Calculated properties

Formula; System; Theory; Remark; Energy relative to the polar form [meV per 10-atom cell]
a CuInP2S6-type monolayer of CuLaP2Se6; in a form that is antipolar, with alternate rows of cells reversed, on the polar form's lattice; r²SCAN+rVV10; not checked against measurements; -193.50